First-principles data

Zr3Tc2Au (P4/mmm) by DFT (r2SCAN) → DOS at the Fermi level (SOC included) 0.64 per eV per atom
CoNi14Ir (Amm2) by DFT (r2SCAN) → DOS at the Fermi level (SOC included) 1.12 per eV per atom, cohesive energy E_c including the spin-orbit interaction 4.67 eV atom⁻¹